Compound	System	Method	Remark	Energy difference from the wurtzite film, E − E_film(wurtzite) [meV per formula unit]
h-BN-like AlN with 6.25% Hf and 2.08% compensating vacancies on the cation sublattice, constrained to be planar	epitaxially strained to the (0001) plane of the wurtzite phase at -2% biaxial strain, single Al44Hf3N48 SQS	HSE06 on r²SCAN+rVV10 geometries	not checked against measurements	495.6
layered hexagonal (held flat) AlN with Mg on 8.33% of the cation sites and Si on 8.33% of the cation sites	clamped to the wurtzite phase's (0001) plane at 0% biaxial strain, one quasi-random Al40Mg4Si4N48 cell	r²SCAN+rVV10	not checked against measurements	420.6
(Zn, Zr) co-doped layered hexagonal AlN with 16.7% Zn and 16.7% Zr on the cation sites, layers held flat	epitaxially strained to the (0001) plane of the wurtzite phase at +3% biaxial strain, single Al32Zn8Zr8N48 SQS	r2SCAN meta-GGA	not checked against measurements	157.8
(Ca, Hf) co-doped layered hexagonal GaN with 8.33% Ca and 8.33% Hf on the cation sites, layers held flat	epitaxially strained to the (0001) plane of the wurtzite phase at -2% biaxial strain, single Ga40Ca4Hf4N48 SQS	r²SCAN+rVV10	not checked against measurements	544.7
layered hexagonal (held flat) GaN with Zn on 16.7% of the cation sites and Ti on 16.7% of the cation sites	clamped to the wurtzite phase's (0001) plane at 0% biaxial strain, one quasi-random Ga32Zn8Ti8N48 cell	HSE06 on r²SCAN+rVV10 geometries	not checked against measurements	418.5
(Zn, Si) co-doped layered hexagonal AlN with 16.7% Zn and 16.7% Si on the cation sites, layers held flat	epitaxially strained to the (0001) plane of the wurtzite phase at -1% biaxial strain, single Al32Zn8Si8N48 SQS	r²SCAN+rVV10	not checked against measurements	572.9
(Mg, Si) co-doped layered hexagonal AlN with 16.7% Mg and 16.7% Si on the cation sites, layers held flat	epitaxially strained to the (0001) plane of the wurtzite phase at -1% biaxial strain, single Al32Mg8Si8N48 SQS	DFT-LDA	not checked against measurements	476.1